First-principles data

[DFT-r2SCAN] amorphous phase of InGaZnO4 (3 K/ps quench), In atom (bonded to 6 O; 3.68 Å from the defect) at interstitial H (charge -1; as a hydroxyl; nearest metals Ga at 2.4 Å, Zn at 2.6 Å, Ga at 2.6 Å, In at 2.7 Å and In at 2.9 Å) (remark: not checked against measurements; a learned potential made the glass; metals trap two of the electrons, and in HSE06 such forms are almost never as stable as charge +1; includes a lasting rearrangement of the glass; without the cell's charged background, about 0.2 eV higher per unit of positive charge; with the core hole its sign may differ): In 1s binding energy shift without final-state effects, relative to the In average in the defect-free film = 0.08 eV, ΔEB(In 1s, initial state) with respect to the same site in the defect-free cell = 0.04 eV
[DFT-r2SCAN] In-Ga-Zn oxide (amorphous, 10:1:1 metal atomic ratio), In atom (bonded to 6 O; 3.71 Å from the defect) at an O vacancy (charge +2; the missing O was bonded to 3 In; nearest metals In at 2.1 Å, In at 2.3 Å, In at 2.5 Å, In at 2.9 Å and In at 3.4 Å) (remark: not checked against measurements; a learned potential made the glass; without the cell's charged background, about 0.2 eV higher per unit of positive charge; with the core hole its sign may differ): In 1s binding energy shift without final-state effects, relative to the In average in the defect-free film = -0.21 eV, ΔEB(In 1s, initial state) with respect to the same site in the defect-free cell = 0.15 eV
[DFT-r2SCAN] In2O3 in the amorphous state, In atom (bonded to 5 O; 3.16 Å from the defect) at interstitial H (charge -1; as H on metal; nearest metals In at 1.8 Å, In at 1.9 Å, In at 3.2 Å, In at 3.3 Å and In at 3.4 Å) (remark: not checked against measurements; a learned potential made the glass; usually not the lowest form at this charge; includes a lasting rearrangement of the glass; without the cell's charged background, about 0.2 eV higher per unit of positive charge; with the core hole its sign may differ): In 1s binding energy shift without final-state effects, relative to the In average in the defect-free film = 0.19 eV, ΔEB(In 1s, initial state) with respect to the same site in the defect-free cell = -0.34 eV